- polar orthorhombic HfO₂ [Pca2₁], C dopant on an O site adjacent to an Y dopant on a Hf site, charge 0, spin 1/2, on the O site with 4 Hf at a mean 2.18 Å, about C1 symmetry, nucleus: Hf with 7 O at 1.99 to 2.26 Å, 4.54 Å from the atom with the most spin: DD-PBE0 on HSE06 geometries (remark: the electron may be partly the host's own) Voronoi spin population of the atom 0.004 electrons
- intermediate in the aqueous cleavage of the Si-O bond of Si(CH3)(OH)2-OSiH3 (a cluster model of a low-k organosilicate) by water, no further explicit waters, etchant at 1 mol/L, associative path; at this point: adduct: B3LYP-D4/C-PCM silicon–oxygen separation along the bond to the leaving group 1.748 angstrom
- TS geometry for migration of atomic hydrogen into the PtSi(011) surface terminated by Si, axes b < a < c, the most weakly bound atom of an adsorbed layer of 10.1 H atoms/nm² (8 per cell), with the others left on the surface, between its most stable site on the surface and that up to 2.37 Å deep: rev-vdW-DF2 magnitude of the largest host-atom displacement from all H in the simulation cell 0.29 angstrom, E_strain of the host lattice (whole cell, due to all H atoms) 0.63 eV
- alpha-MoTe₂, N interstitial: G0W0@r2SCAN + r2SCAN+rVV10 relaxation energies (remark: not converged with the cell's size; a lower state may be missing; not checked against measurements) transition level ε(-/0) measured from the VBM 0.82 eV
- BN [F4̄3m], O dopant on a N site adjacent to a vacant B site, charge -1, spin 1/2, about Cs symmetry, nucleus: B with 4 N at 1.47 to 1.59 Å, 3.06 Å from the atom with the most spin, mean of 2 alike: PBEsol on HSE06 geometries isotropic component of the boron-11 hyperfine interaction -3.89 MHz, axial part b of the boron-11 hyperfine tensor (where A∥ = a + 2b) 0.82 MHz, boron-11 quadrupole coupling constant (QCC) -1.17 MHz, Voronoi spin population of the atom 0.000 electrons
- diamond cubic Si, Sn substitutional adjacent to a Te substitutional, overall spin moment 0 μB when the defect charge is +2, 1 μB when it is +1: HISS (remark: such barriers missed their lab check, and real ones can be far lower) Marcus barrier for electron capture in charge state +2 0.89 eV
- WPt2 [Immm], (001) top surface, current along [100], single crystal with fully diffuse surfaces: r2SCAN + a Boltzmann size-effect model (remark: not checked against measurements; its bulk resistivity comes from a calculation that missed its lab check) line resistivity at 295 K (5 nm CD, aspect ratio 1) 15.4 μΩ cm, line resistivity at 295 K (10 nm CD, aspect ratio 1) 12.1 μΩ cm, line resistivity at 295 K (20 nm CD, aspect ratio 1) 10.5 μΩ cm
- V_As–2H complex near the Al₂O₃/As-terminated In₀.₅Ga₀.₅As(001) interface, 1.1 Å deep in In₀.₅Ga₀.₅As, interface 1, top As-terminated In₀.₅Ga₀.₅As(001)/Al₂O₃ interface: HISS (remark: one site in one model; one charge is only metastable; the same calculation in HSE06 missed its lab check) +1/0 CTL relative to the In₀.₅Ga₀.₅As VBM 1.13 eV, +1/-1 CTL relative to the In₀.₅Ga₀.₅As VBM 1.01 eV, 0/-1 CTL relative to the In₀.₅Ga₀.₅As VBM 0.89 eV
- cubic In₂O₃, Zr dopant on an In site adjacent to a vacant In site, charge -1, spin 1/2, on the In site with 6 O at a mean 2.18 Å and the In site with 6 O at a mean 2.19 Å, about C1 symmetry, nucleus: O with 3 In at 2.16 to 2.30 Å, with the most spin: HSE (remark: this charge is never the stable one) a_iso(¹⁷O) -44.4 MHz, ¹⁷O dipolar hyperfine coupling T (A∥ = a_iso + 2T) -129 MHz, e²qQ/h for ¹⁷O -14.3 MHz, η 0.18, Voronoi spin population of the atom 0.890 electrons, site-projected net spin of s character (PAW sphere) 0.012 electrons
- SiH₂CH₃* → CH₃* + SiH₂* step on the Si-terminated ZrSi₂(021) slab (bulk axes ordered c < a < b): RPBE//rev-vdW-DF2 (remark: not checked against measurements) surface reaction energy ΔE, each adsorbate in its own cell -0.03 eV
- β-Si₃N₄(0001) surface with 6.0 NH₂ groups and 6.0 NH groups per nm², etch step (*N)2(*NH)Si(SH) + HF(g) + H2O(g) → (*N)2SiF(SH) + *NH2 + H2O(g) (HF breaking the Si-N back bond (to *NH), with H2O as the proton's relay), A_cell = 1.50 nm²: HSE06-D3(BJ)//r2SCAN+rVV10 (remark: r2SCAN+rVV10 missed its lab check on barriers; a higher saddle may lie on the way; the path runs on past a lower adduct) transition-state energy relative to the separated reactants 0.99 eV, reverse barrier from an intermediate 1.22 eV
- ZB GaAs, S dopant on an As site adjacent to a Si dopant on an As site, ground-state structure at each charge state q: r²SCAN relaxation volume of the defect with charge 0 -3.9 Å3, minimum dE_f/dε over defect orientations for biaxial tensile strain in the (001) plane, charge state 0 18 meV/%, (dE_f/dε_∥)_max over orientations, (001) biaxial strain, tension positive, q = 0 24 meV/%, strain derivative of the defect formation energy for uniaxial stress along [110] (tensile strain positive), charge state 0, minimum over defect orientations 8 meV/%, maximum ∂E_form/∂ε over orientations, uniaxial tension along [110] with lateral relaxation, charge state 0 12 meV/%
- HBr + AlCl₂(AsH₂)(H₂O) → AsH₃ + AlBrCl₂(H₂O) (in water), in pure water, 1 M undissociated molecules, continuum solvation only: ωB97M-V/C-PCM//B3LYP-D4 (remark: checked against only a few measurements) ΔG of reaction (25 °C) -104.0 kJ mol⁻¹
- a-InGaZnO₄ (6.9 OH/nm²), band of the bend of OH bonded to Ga (one mode per cell) at the reacting site before the step O-SiH2(NHtBu)* + H2O → O-SiH2(OH)* + tBuNH2 (earlier: SiH2(NHtBu)2 binds at O-H and loses NHtBu as tBuNH2), 1.2 nm² per periodic cell: rev-vdW-DF2 (remark: not checked against measurements; one small patch, and a learned potential made the glass) per-cell infrared absorption intensity for light polarized normal to the surface 1.4 km/mol
- the reactant complex of the gas-phase ligand exchange WO2Cl2 + Al(N(CH3)2)3 → WO2(N(CH3)2)Cl + Al(N(CH3)2)2Cl, singlet: ωB97X-D3(BJ) scissile W–Cl bond distance 2.32 angstrom, Mayer bond order (MBO) of the W–Cl bond cleaved during the reaction 1.04, scissile Al–N bond distance 2.00 angstrom, Mayer bond order (MBO) of the Al–N bond cleaved during the reaction 0.54, r_W–N (bond formed during the reaction) 2.14 angstrom, MBO(W–N) for the bond formed during the reaction 0.70
- SrTiO₃ [Pm3̄m], decohesion between adjacent (110) planes, cubic perovskite, stepped fracture surface, in-plane cell 5.52 Å × 7.81 Å: r2SCAN+rVV10 on r2SCAN geometries (remark: not checked against measurements; in r2SCAN the structure is unstable, or nearly so, even before it's strained; may depend on the slab's thickness) relaxed cleavage energy (sum over both faces, most stable structure found in r2SCAN) 2.91 J m⁻²